First-principles data

We ran LDA + Kubo-Greenwood on PBEsol geometries on a random distribution of interstitial oxygen in orthorhombic Ni1 Si1 in No. 62 (12.0 per 100 lattice sites, atoms at rest, averaged over directions) (remark: not checked against measurements; a cell changed shape, which a film might not allow; not fully relaxed) and found that its residual resistivity ρ$_0$ is 162 uOhm cm and its ratio of residual resistivity ρ$_0$ to defect content is 14 μΩ cm per % of sites.

We ran RPBE on r2SCAN geometries on iron diffusion via vacancies in orthorhombic Si2 Ti1 in No. 70 (on Ti's site, paired with a vacancy of Ti, axes a < b < c) (remark: the same calculation in r2SCAN missed its lab check; an upper bound; a lower path may be missing) and found that its Q at fixed vacancy concentration is 3.27 eV.